Computed values

1. polar orthorhombic (Pca21) ZrO2 with Ge on 6.25% of the cation sites, (001) film at -3% biaxial strain, one quasi-random Zr30Ge2O64 cell, lowest unconstrained path found for polarization reversal in 32 formula units: PBEsol (remark: not checked against measurements; the path passes a structure below both polar states) activation barrier for ferroelectric switching 8.9 meV per formula unit
2. Pca2_1 ZrO2 with 12.5 cat.% Y clustered on adjacent cation sites and compensating V_O on 3.12% of O sites, stress: 0, cell: Zr28Y4O62, polarization reversal path: lowest found without constraints, formula units switched: 32: r2SCAN+rVV10 (remark: not checked against measurements; the polar phase is strongly distorted) activation barrier for ferroelectric switching 47.2 meV per formula unit
3. wurtzite-structure Al0.75Sc0.25N with 2.08% of its cation sites occupied by B, zero pressure, single Al35Sc12BN48 SQS realization, uniform (no nucleation or domain walls) switching through the layered hexagonal structure: LDA (remark: not checked against measurements) activation barrier for ferroelectric switching 83.5 meV per formula unit, energy of the switched state relative to the initial state, with the dopant sites unchanged 0.3 meV per formula unit
4. polar orthorhombic (Pca21) Hf0.5Zr0.5O2 with Gd on 12.5% of the cation sites, Ce on 6.25% of the cation sites and compensating vacancies on 3.12% of the O sites, stress-free, one quasi-random Hf13Zr13Gd4Ce2O62 cell, uniform polarization reversal with oxygen crossing the cation planes, through Pbcm: r2SCAN+rVV10 (remark: not checked against measurements; the polar phase is strongly distorted; a more distorted form of the stress-free polar phase is lower) activation barrier for ferroelectric switching 132.6 meV per formula unit, energy of the switched state relative to the initial state, with the dopant sites unchanged 59.1 meV per formula unit, c-axis spontaneous polarization, half the polarization change on switching 75.5 μC/cm²
5. Pca2₁ HfO2 with 6.25% Si on the cation sites, uniform switching through the tetragonal structure, (001) film, ε_biax = -3%, one quasirandom Hf30Si2O64 cell: LDA (remark: not checked against measurements; the tetragonal structure is distorted) activation barrier for ferroelectric switching 91.4 meV per formula unit, energy of the switched state relative to the initial state, with the dopant sites unchanged 12.3 meV per formula unit, c-axis spontaneous polarization, half the polarization change on switching 58.9 μC/cm²
6. polar orthorhombic (Pca21) ZrO2 with Yb on 6.25% of the cation sites and compensating vacancies on 1.56% of the O sites, stress-free, one quasi-random Zr30Yb2O63 cell, uniform polarization reversal with oxygen crossing the cation planes, through Pbcm: LDA (remark: not checked against measurements) activation barrier for ferroelectric switching 136.1 meV per formula unit, energy of the switched state relative to the initial state, with the dopant sites unchanged 1.9 meV per formula unit, c-axis spontaneous polarization, half the polarization change on switching 66.6 μC/cm²
7. polar orthorhombic (Pca21) HfO2 with Sc on 3.12% of the cation sites and Nb on 3.12% of the cation sites, stress-free, one quasi-random Hf30ScNbO64 cell, uniform polarization reversal with oxygen crossing the cation planes, through Pbcm: LDA (remark: not checked against measurements) activation barrier for ferroelectric switching 162.7 meV per formula unit, energy of the switched state relative to the initial state, with the dopant sites unchanged 0.0 meV per formula unit, c-axis spontaneous polarization, half the polarization change on switching 67.4 μC/cm²
8. wurtzite AlN with B on 8.33% of the cation sites, stress-free, one quasi-random Al44B4N48 cell, uniform polarization reversal through the layered hexagonal structure: PBEsol (remark: not checked against measurements) activation barrier for ferroelectric switching 243.7 meV per formula unit, energy of the switched state relative to the initial state, with the dopant sites unchanged 0.0 meV per formula unit
9. GaN (wurtzite, P6_3mc), -1% biaxially strained (0001) film, concerted polarization flip through the flat-layered hexagonal structure: r²SCAN (remark: not checked against measurements) activation barrier for ferroelectric switching 628.0 meV per formula unit
10. wurtzite-structure AlN with 8.33% of its cation sites occupied by B, (0001) film, εxx = εyy = -3%, single SQS cell (Al44B4N48), lowest unconstrained switching pathway found, 48 f.u. switched: LDA (remark: not checked against measurements) activation barrier for ferroelectric switching 98.4 meV per formula unit
11. wurtzite-structure ZnO with 66.7% of its cation sites occupied by Mg, (0001) film, εxx = εyy = -1%, single SQS cell (Mg32Zn16O48), lowest unconstrained switching pathway found, 48 f.u. switched: LDA (remark: not checked against measurements) activation barrier for ferroelectric switching 63.4 meV per formula unit
12. Hf0.5Zr0.5O2 (polar orthorhombic Pca2₁) doped with Gd on 6.25% of the cation sublattice and charge-balanced by vacancies on 1.56% of O sites, (111) film, εxx = εyy = +2%, single SQS cell (Hf15Zr15Gd2O63), lowest unconstrained switching pathway found, 32 f.u. switched: PBEsol (remark: not checked against measurements) activation barrier for ferroelectric switching 16.9 meV per formula unit